DFT results

compound  symmetry  system  functional  remark  result
TiSi2O6  C2  at a pressure of 10 GPa  PBE  -  longest O–X distance (X = first-shell neighbor) 1.807 Å; ΔV/V -23.11 %
Ti2N2O  Cmc2_1  biaxially strained by -0.75% in the (010) plane  PBEsol  -  longest O–X distance (X = first-shell neighbor) 1.808 Å; lattice strain Δd/d0 of the (010) planes 1.062 %
LaScHf2O7  C2  +0.8% uniaxial strain along [010]  PBEsol  -  longest O–X distance (X = first-shell neighbor) 2.275 Å; average Poisson strain -0.152 %
PbPdO2  Imma  under uniaxial strain of -0.75% in the [001] direction  PBE  -  longest O–X distance (X = first-shell neighbor) 2.060 Å; average Poisson strain 0.245 %
YLuSi2O7  C2  at a pressure of 4.5 GPa  PBEsol  -  longest O–X distance (X = first-shell neighbor) 1.635 Å; ΔV/V -2.982 %
SiO2  P1  -  PBEsol  -  longest O–X distance (X = first-shell neighbor) 1.645 Å
GeSiN2O  P2_1  biaxially strained by +1% in the (100) plane  PBE  doubtful  longest O–X distance (X = first-shell neighbor) 1.779 Å
MgZnO2  Pmn21  +3% uniaxial strain along [010]  PBE  -  longest O–X distance (X = first-shell neighbor) 2.059 Å; average Poisson strain -1.097 %
BiNbO4  Cmmm  at a pressure of 8 GPa  PBEsol  -  longest O–X distance (X = first-shell neighbor) 2.026 Å; ΔV/V -4.411 %
SiGeO4  Cmmm  -  PBEsol  -  longest O–X distance (X = first-shell neighbor) 1.925 Å
Sn3ZnO4  Pmm2  -  PBE+D3(BJ)  -  longest O–X distance (X = first-shell neighbor) 2.246 Å
Pb2OFCl  Cmme  biaxially strained by +0.8% in the (001) plane  PBE  -  longest O–X distance (X = first-shell neighbor) 2.345 Å; lattice strain Δd/d0 of the (001) planes -0.384 %
bayerite (H3AlO3)  -  biaxially strained by -1% in the (100) plane  PBE+D3(BJ)  -  longest O–X distance (X = first-shell neighbor) 0.990 Å; lattice strain Δd/d0 of the (100) planes 0.078 %
SnGe2O6  C2  +1.2% biaxial strain in the (001) plane  r2SCAN  -  longest O–X distance (X = first-shell neighbor) 1.948 Å